Simulation summary

Zn₂Cd₂SSeTe₂ (Pm, monoclinic) / HSE03 (remark: doubtful: it includes the strain energy of another functional's geometry) / mixing enthalpy with respect to R3m Cd₄SSeTe₂ and R3m Zn₄SSeTe₂: 11.89 meV per atom
PdTaNbS6 (Cm), sheet, 1 layer / DFT-LDA (remark: doubtful: it includes the strain energy of another functional's geometry) / E_form: -0.96 eV per atom
Y₂Mn₂O₇ (Fd3̄m, cubic), neutral Y-site vacancy, 44-atom cell, μ_i = μ_i(pure element) / DFT (PBEsol) / formation energy: 11.20 eV
SnGeSi₂O₈ (Immm, orthorhombic) / DFT (PBEsol) / E_form: -2.20 eV per atom
ReMo₃Sb₂S₄ (Pm, monoclinic) / MACE-MPA-0 (machine-learned potential) / G_H: 50.65 GPa / E_Hill: 125.4 GPa / maximum zone-centre vibrational frequency of the computational cell: 392.9 cm-1 / mixing enthalpy with respect to P21/m Mo₂SbS₂ and P21/m Re₂SbS₂: -5.581 meV per atom / Poisson's ratio (Voigt–Reuss–Hill average): 0.238 / polycrystalline longitudinal sound velocity: 4.466 km/s
tetragonal LiBO₂, neutral O-site vacancy, 32-atom cell, μ_i = μ_i(pure element) / PBEsol+D3 (remark: doubtful: it includes the strain energy of another functional's geometry) / formation energy: 7.18 eV
layered hexagonal AlN, (112̄0) surface plane, 5.0 Å thick film / r2SCAN+D3(BJ) / surface energy per unit area: 2.52 J m⁻²
Pt4Te3SSe4, sheet / HSE06 hybrid DFT (remark: doubtful) / CBM depth below vacuum: 3.83 eV
ZrNbSn₄S₆Se₆ (P3m1, trigonal) / rSCAN (remark: doubtful: it includes the strain energy of another functional's geometry) / E_form: -0.71 eV per atom
Al₂In₂AsSb₃ (Cmm2, orthorhombic) / r2SCAN meta-GGA / E_form: -0.29 eV per atom
CuPt-ordered In₂PAs / DFT (PBE) / calculated band gap: 0.21 eV
LiAg2 (P2/m), neutral Li vacancy, 24-atom cell / DFT-LDA / mean outward displacement of first-shell atoms from the defect site: -0.026 Å / largest atomic shift in the host crystal: 0.060 Å
delta-WN (P-6m2), (11-20) surface, 8.5 Å film / DFT-LDA / work function Φ: 4.74 eV; vs experiment: WN (phase not stated): work function = 5 eV (capacitor top electrode material)
SnSi₂Ge₃ (I4̄m2, tetragonal), neutral Sn-on-Si antisite defect, +1% biaxial (001) strain, 54-atom supercell, elemental reference states / DFT (PBEsol) / formation energy: 0.05 eV
Tc₃Ni (Pm3̄m, cubic) / r2SCAN meta-GGA / V/N: 13.2 Å³/atom
TiTaSi4 (P2/c), Zr substituting for Ti, 16.7% Zr / DFT (PBEsol) / density of states N(E) averaged over approximately E_F ± 0.4 eV: 0.274 states/eV per atom
Pb3SiGe4 (P-43m) / DFT (PBE) / V/N: 30.2 Å³/atom
MnFe₃ (P4/mmm, tetragonal) / DFT (PBEsol) / V/N: 10.9 Å³/atom
GeSi₂C₂Sn (P3m1, trigonal), (112̄0) surface plane, 3.5 Å thick film / DFT (PBE) / surface energy per unit area: 0.62 J m⁻²
geikielite (MgTiO₃) (R3̄, rhombohedral), N substitutional on O, N doping level: 16.7% / DFT (PBEsol) / net magnetic moment of the simulation cell (spin only): 1 μ_B / largest atomic spin magnetic moment: 0.509 μ_B
Mo₉B₅P (C2/m, monoclinic), distant pair / DFT (PBE) / density of states N(E) averaged over approximately E_F ± 0.4 eV: 0.608 states/eV per atom / defect pairing energy (negative when pairing is favourable): -0.083 eV
LiAg₃Cl₄ (C2/m, monoclinic), (100) surface plane, 12.8 Å thick film / DFT (PBE) / surface energy per unit area: 0.22 J m⁻²
TaNbP₂O₁₀ (P4mm, tetragonal) / DFT (PBE) / S-wave velocity of the polycrystalline material: 3.503 km/s / Debye temperature Θ_D from the average sound velocity: 499.9 K
rock salt ScN (Fm3̄m, cubic), (110) surface plane, 11.2 Å thick film / RPBE (remark: doubtful: it includes the strain energy of another functional's geometry) / surface energy per unit area: 2.50 J m⁻²
Cd₄SSeTe₂ (Pm, monoclinic), Cl substitutional on S, 1 in every 4 substituted / DFT (PBEsol) / a-axis lattice constant: 7.189 Å / b lattice parameter: 4.452 Å / lattice parameter c: 7.701 Å / average distance from the dopant site to its 4 nearest neighbors: 2.871 Å / relative variation of the volume per atom: 2.308 %
Mg₄ZnS₅ (C2/m, monoclinic), (100) surface plane, 15.9 Å thick film / DFT (PBE) / ionisation energy: 5.00 eV
L12-ordered Fe₃Pt, (111) surface plane, 6.5 Å thick film / DFT (PBE) / surface energy per unit area: 1.92 J m⁻²
Li₃Ga₂ (R3̄m, rhombohedral), neutral Ga-site vacancy, 35 atoms per supercell / DFT (PBEsol) / density of states N(E) averaged over approximately E_F ± 0.4 eV: 0.249 states/eV per atom
rock-salt HfC (Fm-3m), (001) surface, 11.6 Å film / DFT (PBE) / mean NN distance: 2.278 Å / slab thickness between the outermost nuclei: 9.299 Å / minimum nearest-neighbour distance: 2.224 Å
Mg₂ZnO₃ (P6̄m2, hexagonal), Cu substitutional on Zn, 1 in every 6 substituted / HSE06 hybrid DFT / calculated largest E_g near the Fermi energy: 3.334 eV / calculated E_gap (HOMO-LUMO): 3.334 eV / net magnetic moment of the simulation cell (spin only): 1 μ_B / largest atomic spin magnetic moment: 0.726 μ_B
WMoSSe₃ (Pmn2₁, orthorhombic), Fe substitutional on Mo, 1 in every 4 substituted / rVV10 / a-axis lattice constant: 3.313 Å / b lattice parameter: 5.760 Å / lattice parameter c: 12.96 Å / average distance from the dopant site to its 6 nearest neighbors: 2.493 Å / relative variation of the volume per atom: -0.255 %
purple plague (AuAl₂), (111) surface plane, 3.5 Å thick film / r2SCAN meta-GGA / surface energy per unit area: 0.95 J m⁻²